Computed values

Compound	Symmetry	System	Functional	Remark	Result
fluorosilicate glass (SiOF) with 7% F (modelled as Si36F8O68)	-	reaction Si-O + NH3 → Si-NH2 + H-O of one molecule with one Si-O bond, at one 1.62 Å bond picked as typical, with the attacked Si bonded to 4 O, and the leaving O to 2 Si at an angle of 141° to the bond	transition-state theory on r²SCAN+rVV10	not checked against measurements; the glass is a bond-switching model; may be several orders of magnitude too high; no tunnelling or back reaction	intrinsic rate constant at 25 °C with the molecule in place at the bond (log10 of the value in s⁻¹) -21.6; log10 of the reaction rate per bond in s⁻¹ at 25 °C, in equilibrium with the gas at 1 bar -21.6
β-Si3N4(0001) surface terminated with 6.0 NH2 and 6.0 NH per nm²	-	band of the C-H stretch of CH3 bonded to N (mixed with the symmetric C-H stretch of CH3 bonded to N; the 3rd highest in wavenumber of 3 such; 2 modes per cell) at the reacting site after the step N-H* + HfCp(NMe2)3 → N-Hf(C5H5)(NMe2)2* + HNMe2, 1.5 nm² cell	rev-vdW-DF2	such values missed their lab check in r2SCAN+rVV10; the product may have lower forms	harmonic band position averaged over modes with intensities as weights 2836 1/cm
gas-phase reaction AlH2(CH3) → Al(CH3) + H2	-	-	r²SCAN+rVV10//PBE0-D3(BJ)	the same calculation in ωB97M-V missed its lab check	reaction enthalpy Δ_rH at T = 298 K 129.4 kJ/mol
amorphous In-Ga-Zn-O (In:Ga:Zn = 2:2:1)	-	Zn atom (bonded to 4 O; 2.70 Å from the defect) at interstitial H (charge -1; as a hydroxyl; nearest metals Ga at 2.7 Å, Zn at 2.7 Å, In at 2.9 Å, In at 2.9 Å and In at 3.1 Å)	LAK on r²SCAN geometries	such values missed their lab check; a learned potential made the glass; metals trap two of the electrons, and in HSE06 such forms are almost never as stable as charge +1	C_Q (e²qQ/h) of ⁶⁷Zn 16.2 MHz
polar orthorhombic (Pca21) ZrO2 with Ge on 6.25% of the cation sites	-	stress-free, one quasi-random Zr30Ge2O64 cell, single domain, axis 1 the long one and 3 along the polarization as counted from fluorite	HSE06 hybrid DFT	not checked against measurements	e33 -1.72 C/m2; e31 -2.64 C/m2; e32 -1.93 C/m2; e15 -0.51 C/m2; e24 0.92 C/m2
3C polytype of SiC (F-43m) in which bismuth substitutes for 0.926% of the carbon atoms (4.5×10²⁰ dopants per cm³)	-	periodic array of neutral dopants, at the undoped r2SCAN lattice, no spin-orbit coupling	r2SCAN meta-GGA	not checked against measurements; the valence band edge is ill-defined	shift caused by doping in the lowest of the levels split from the top of the valence band -0.117 eV; SW of the lowest VBM sublevel 64 %; doping shift ΔE_v of the second-lowest-energy component of the split VB edge 0.286 eV; spectral weight w of the second-lowest-lying state split from the VB edge 32 %
α-gallium(III) nitride	-	boron-vacancy pair (B_Ga–V_N), in its lowest form at each charge	HSE06 hybrid DFT	its two charges lie on unlike sites or axes; not checked against measurements	thermodynamic transition level ε(+3/+1) relative to the valence band maximum at a hydrostatic volumetric strain of -1.5% 0.651 eV; thermodynamic transition level ε(+3/+1) relative to the valence band maximum at a hydrostatic volumetric strain of +1.5% 0.882 eV; ε(+3/+1) − E_VBM at -2% biaxial (001) strain 0.218 eV; ε(+3/+1) − E_VBM at +2% biaxial (001) strain 1.165 eV; ε(+3/+1) − E_VBM for the lowest-energy orientation under [100] uniaxial stress at -1% strain 0.670 eV; ε(+3/+1) − E_VBM for the lowest-energy orientation under [100] uniaxial stress at +1% strain 0.841 eV
aqueous cleavage of the Ge-Ge bond of Ge(GeH3)(OH)2-GeH3 (a cluster model of germanium) by HF with HCl	-	3 further explicit waters, etchant at 1 mol/L, its parts already together, associative path	ωB97M-V/C-PCM//B3LYP-D4	this method missed its lab check	Gibbs free energy change from the separated reactants to the product complex at 25 °C -9.4 kJ/mol
bare (110)-oriented molybdenum surface	-	reacted SOCl2 (split into S (on Mo), O (on Mo) and 2 × Cl (on Mo)), coverage 0.89 per nm²	r²SCAN on r²SCAN+rVV10 geometries	other products may be lower	work function after adsorption 4.63 eV
ZnO:Hf (P6_3mc, N_Hf = 8.8×10²⁰ cm⁻³, substitutional on 2.08% of the Zn sublattice)	-	periodic array of neutral dopants, at the undoped r2SCAN lattice, no spin-orbit coupling	r2SCAN meta-GGA	not checked against measurements	E_F − E_C (undoped host with the same number of electrons in jellium) 1.481 eV
TiSi2(001) (Strukturbericht C54, clean surface)	-	surface Si atom (bonded to 2 Si and 4 Ti, and to Si of the adsorbate; 0.2 Å below the adsorbate-free surface's top heavy atom) beside intact adsorbed trisilylamine, coverage 0.64 per nm²	r²SCAN+rVV10	the thin slab distorts; the surface is metastable, as it has a lower form; at best metastable, as a reacted form is lower; a bond of the surface opens	d_min(Si–Si) 2.35 angstrom; longest Si–Si bond length 2.61 angstrom; minimum bond distance r_min(Si–Ti) 2.50 angstrom; distance from Si to its farthest bonded Ti neighbor 2.74 angstrom; bond length from surface Si to adsorbate Si 2.46 angstrom
CoCp2 adsorbed on bare NiAl(110)	-	coverage 1.08 per nm², intact	r²SCAN+rVV10	-	minimum nonbonded H(ads)···Ni(surf) distance 2.84 angstrom; largest Δd(Co-C) on adsorption -0.076 angstrom; largest C-C bond length change, adsorbed minus free molecule 0.020 angstrom
hydrogenated amorphous silicon nitride (SiN:H) with 20% H (modelled as Si44N62H26)	-	reaction Si-N + NH3 → Si-NH2 + H-N of one molecule with one Si-N bond, at one 1.79 Å bond picked for a low transition state and for a low product, with the attacked Si bonded to 1 H and 3 N, and the leaving N to 1 H and 2 Si at angles of 109° and 136° to the bond, at the transition state	r²SCAN+rVV10	the glass is a bond-switching model	partial charge of the attacked silicon from Bader analysis 3.01 e; AIM charge on the departing nitrogen atom -1.81 e; Bader charge on the N atom of the molecule -1.51 e; Bader charge of the transferred hydrogen 0.52 e
amorphous InGaZnO4 with a low mass density of 5.24 g cm⁻³	-	In atom (neighbours O at 2.13, 2.15, 2.15, 2.21 and 2.37 Å; nearest metal Ga at 3.00 Å; 5.47 Å from the defect) at an O vacancy holding one H (charge 0; as H on metal; the missing O was bonded to 2 Ga and 1 Zn; nearest metals Ga at 1.7 Å, Ga at 1.8 Å, Zn at 3.1 Å, Zn at 3.4 Å and In at 3.8 Å)	HSE06 on r²SCAN geometries	not checked against measurements; a learned potential made the glass; this method's Ga and In couplings were 30 to 70% too small in two measured radicals; the isotropic part lacks core polarization; this form is never the stable one in HSE06	isotropic hyperfine interaction with the indium-115 nucleus 26.2 MHz; ¹¹⁵In hyperfine interaction along the principal axis of weakest coupling 25.9 MHz; middle eigenvalue of the In-115 hyperfine matrix (ordered by magnitude) 26.0 MHz; principal value of A(¹¹⁵In) with the largest magnitude 26.6 MHz
a Si vacancy near the interface of SiO2 on the polar faces of 4H-SiC	-	5.8 Å into the 4H-SiC from interface 1, the Si face, (0001), of 4H-SiC against SiO2, at a site bonded to 4 C	HISS	one site in one model; the defect moves or rebonds away from this site; the same calculation in HSE06 missed its lab check	effective U for charge state +1 0.75 eV; effective U for charge state 0 0.38 eV; effective U for charge state -1 0.08 eV
vanadium disilicide (VSi2)	P6_222, No. 180	(10-13) facet, outer planes as cut: Si/Si2/V/Si2 at depths of 0.0/0.3/0.6/0.9 Å	r²SCAN+rVV10//rev-vdW-DF2	not checked against measurements	surface energy per unit area (at mid-range chemical potentials) 2.51 J m⁻²
interstitial H in non-crystalline In-Ga oxide of metal ratio In:Ga = 1:2	-	180-atom sample no. 8	r2SCAN meta-GGA	a learned potential made the glass; the activation energy is too high, to judge by measurements	long-range migration barrier from the lowest-energy site, charge state +1 1.62 eV
bare W(110)	-	one impact of a neutral 35 eV Ar atom, incident along the normal, on a line that passes 0.87 Å from W at the top and 0.84 Å from W 2.1 Å below the top, slab at 0 K	r²SCAN molecular dynamics	not checked against measurements; one trajectory, not a mean	substrate broken-bond count (final state) 0.00
β-Ga2O3 (C2/m) with Ge on 8.33% of the Ga sites (3.2×10²¹ cm⁻³)	-	periodic array of neutral dopants, site beside 4 O, at the undoped r2SCAN lattice, site symmetry m, no spin-orbit coupling	TASK on r²SCAN geometries	not checked against measurements; another form is close in energy, and other methods may prefer it	doping-induced energy shift of the bottom level of the split CB edge manifold -0.493 eV; spectral weight of the lowest level formed by splitting of the conduction band edge E_c 91 %; doping-induced shift of the second-lowest level of the split conduction band edge 1.879 eV; spectral weight of the second-lowest level of the split conduction band edge 8 %
polar orthorhombic (Pca21) Hf0.5Zr0.5O2 with Gd on 6.25% of the cation sites and compensating vacancies on 1.56% of the O sites	-	(111) film at +1% biaxial strain, one quasi-random Hf15Zr15Gd2O63 cell, uniform polarization reversal with the polar and spacer layers swapping roles	HSE06 on r²SCAN+rVV10 geometries	4f levels left out	calculated band gap E_g (at the transition state) 5.18 eV
O at a subsurface interstitial site of Si-terminated tetragonal WSi2(112)	-	the most weakly bound atom of an adsorbed layer of 9.7 O atoms/nm² (8 per cell), with the others left on the surface, most stable site up to 2.15 Å deep	rev-vdW-DF2	the layer reconstructs the surface, and other reconstructions may be lower; metastable, as a structure with another adatom moved lies lower	frozen-host frequency of the lowest-lying of the three vibrational modes of the oxygen atom 426 1/cm; middle of the three vibrational frequencies of O (host atoms fixed) 440 1/cm; highest of three vibrational eigenfrequencies with only the O atom free to move 497 1/cm
SiH2(NMe2)2 adsorbed on bare α-Al2O3(0001)	-	coverage 0.73 per nm², intact	rev-vdW-DF2//r²SCAN+rVV10	not checked against measurements; partly dissociated, with a bond stretched by over 18%; a bond of the surface opens	energy of adsorption, negative when adsorption is favorable -2.96 eV
process PdF4(g) + e⁻ → PdF3(g) + F⁺(g) + 2e⁻	-	-	PBE0-D3(BJ)//ωB97X-D3(BJ)	not checked against measurements	thermochemical threshold E_th(0 K) 19.06 eV
third intermediate in the aqueous cleavage of the Si-O bond of SiF3-OSi(OH)3 (a cluster model of SiO2) by water (helped by ethylenediamine)	-	3 further explicit waters, etchant at 1 mol/L, associative path; at this point: adduct	B3LYP-D4/C-PCM	-	length of the Si–O bond to the leaving group 1.741 angstrom